ScNbN2 (P63/mmc) was studied in AFQMC on cohesion (against r²SCAN), where its AFQMC correction to the cohesive energy equals 0.21 eV atom⁻¹.
B2MoO6 (Cm) was studied in AFQMC on cohesion (against r²SCAN), where its AFQMC correction to the cohesive energy equals -0.08 eV atom⁻¹.
Ca2CuNaS3 (R3m) was studied in AFQMC on cohesion (against r²SCAN), where its AFQMC correction to the cohesive energy equals -0.08 eV atom⁻¹.
Within AFQMC on cohesion (against r²SCAN+rVV10), PbSnTe2 (P4/mmm) is found to have an AFQMC correction to the cohesive energy of -0.05 eV atom⁻¹.
AlBe4NO4 (P3m1) was studied in AFQMC on cohesion (against r²SCAN), where its AFQMC correction to the cohesive energy equals -0.10 eV atom⁻¹.
Within AFQMC on cohesion (against r²SCAN+rVV10), 2H-SSeW (P63mc) is found to have an AFQMC correction to the cohesive energy of 0.15 eV atom⁻¹.
Within AFQMC on cohesion (against r²SCAN), Be4LiN3 (P3m1) is found to have an AFQMC correction to the cohesive energy of -0.11 eV atom⁻¹.
Within AFQMC on cohesion (against r²SCAN), As2Ca3 (R-3c) is found to have an AFQMC correction to the cohesive energy of -0.20 eV atom⁻¹.
Within AFQMC on cohesion (against r²SCAN), K2BC3N3 (Fdd2) is found to have an AFQMC correction to the cohesive energy of -0.04 eV atom⁻¹.
AlAs3In2 (I-4m2) was studied in AFQMC on cohesion (against r²SCAN+rVV10), where its AFQMC correction to the cohesive energy equals -0.11 eV atom⁻¹.
AuRhS2 (R-3m) was studied in AFQMC on cohesion (against r²SCAN), where its AFQMC correction to the cohesive energy equals 0.11 eV atom⁻¹.
Al2MoO6 (C2) was studied in AFQMC on cohesion (against r²SCAN), where its AFQMC correction to the cohesive energy equals -0.04 eV atom⁻¹.